Computed values

[r2SCAN meta-GGA] tetragonal ZnS [P42/mnm], partner: Ag(001): work of adhesion at the interface with Ag(001) calculated with the r2SCAN functional = 0.44 J m⁻², ratio of work of adhesion to work of cohesion for the interface with Ag(001) (DFT-r2SCAN) = 0.22, interfacial energy with Ag(001) (r2SCAN) = 0.91 J m⁻²